Computed values

According to r2SCAN meta-GGA, Li2HfAs2 (P-3m1) has a ΔH_f of -0.99 eV per atom.

At the r2SCAN meta-GGA level, Na2C2 (#62) shows a ΔH_f of 0.15 eV per atom. Experiment gives Na2C2 (I41/acd) a formation enthalpy of 17.18 kJ/mol, or 0.04451 eV/atom (298 K).

According to r2SCAN+rVV10, NaNi2S2 (Amm2) has a ΔH_f of -0.64 eV per atom.

According to DFT (PBE), KBaBi (F-43m) has a ΔH_f of -0.70 eV per atom.

According to r2SCAN meta-GGA, TiCoRhSn (#216) has a ΔH_f of -0.57 eV per atom.

At the r2SCAN meta-GGA level, Rb2Al2H3 (#51) shows a ΔH_f of -0.14 eV per atom.

At the r2SCAN meta-GGA level, Co5Pt4H (#119) shows a ΔH_f of -0.06 eV per atom.

According to r2SCAN+rVV10, TlCuSb2Te4 (#36) has a ΔH_f of -0.14 eV per atom.

At the r2SCAN meta-GGA level, Li4SiO4 (#121) shows a ΔH_f of -2.50 eV per atom. Experiment gives Li4SiO4 (P21/m) a formation enthalpy of -552.5 kcal/mol (298 K, crystalline, from the elements).

According to r2SCAN+rVV10, BiSn2S2Br3 (#63) has a ΔH_f of -0.64 eV per atom.

At the r2SCAN meta-GGA level, BiMg2GaS5 (#156) shows a ΔH_f of -1.06 eV per atom.

At the r2SCAN meta-GGA level, AgNO3 (#62) shows a ΔH_f of -0.28 eV per atom. When AgNO3 (Pbca) is measured, the formation enthalpy is -124 kJ/mol (298 K).

At the r2SCAN+rVV10 level, BaCO3 (#59) shows a ΔH_f of -2.47 eV per atom. Experiment gives BaCO3 (witherite, Pnma) a formation enthalpy of -1219 kJ/mol (298 K).

At the r2SCAN meta-GGA level, V3Cr2OsSi2 (#25) shows a ΔH_f of -0.45 eV per atom.

At the r2SCAN meta-GGA level, CaB2C4 (Amm2) shows a ΔH_f of -0.16 eV per atom.

According to r2SCAN meta-GGA, Mn2VF6 (#60) has a ΔH_f of -2.94 eV per atom.

According to vdW-DF3-opt2, beta-InSe (P63/mmc) has a ΔH_f of -0.48 eV per atom. As measured, InSe (phase not stated) has a formation enthalpy of -120 kJ/mol.

According to r2SCAN meta-GGA, CrGe (#62) has a ΔH_f of 0.07 eV per atom.

According to r2SCAN meta-GGA, AlVBO4 (Pnma) has a ΔH_f of -2.76 eV per atom.

At the HSEsol level, In2Te3 (#44) shows a ΔH_f of -0.40 eV per atom. In experiments on In2Te3 (F-43m), the formation enthalpy is -0.408 eV/atom (298 K).

According to r2SCAN meta-GGA, CuMn2TiO6 (#2) has a ΔH_f of -2.15 eV per atom.

According to r2SCAN meta-GGA, TiCrH4 (#166) has a ΔH_f of -0.28 eV per atom.

According to DFT (PBE), Ce3GeSi5 (P-62m) has a ΔH_f of -0.63 eV per atom.

At the HSE06 hybrid DFT level, Y2Cu2TeSe3 (#8) shows a ΔH_f of -1.37 eV per atom.

According to vdW-DF-cx, NaSnN (#186) has a ΔH_f of -0.18 eV per atom.

According to r2SCANh, BaPa2O6 (#194) has a ΔH_f of -3.82 eV per atom.

At the HSE06 hybrid DFT level, Cs16Lu5Al11O32 (#1) shows a ΔH_f of -2.57 eV per atom.

According to optB86b-vdW, SnO (#198) has a ΔH_f of -1.32 eV per atom. In experiments on SnO (P4/nmm), the formation enthalpy is -68.4 kcal/mol, or -1.48 eV/atom (single crystal, 298 K).

At the r2SCAN meta-GGA level, Fe2CoNi (#225) shows a ΔH_f of -0.08 eV per atom.

At the r2SCAN meta-GGA level, LaAu2Si2 (#139) shows a ΔH_f of -0.69 eV per atom.

At the r2SCAN meta-GGA level, CaFe2Si2 (I4/mmm) shows a ΔH_f of -0.35 eV per atom.

According to DFT (PBE), Ba2SiS4 (#11) has a ΔH_f of -1.64 eV per atom.